Calculated properties

a 5-atom Nb cluster on hydroxylated α-Al2O3(0001), with 15.3 bridging OH per nm², lowest form found, unreacted with the surface; r2SCAN+rVV10 (remark: this method missed its lab check; may include a change of the surface itself; rests on an intact structure that is metastable against reacting with the surface); single-atom removal energy, referenced to an isolated adatom on the surface: 3.98 eV
a 4-atom Ir cluster on TiN(111), with a full layer of NH in the places of the next N, lowest form found, unreacted with the surface; r2SCAN+rVV10 (remark: this method missed its lab check; a much lower form counts as reacted only by a slightly stretched bond; rests on an intact structure that is metastable against reacting with the surface; an idealized termination); single-atom removal energy, referenced to an isolated adatom on the surface: 2.00 eV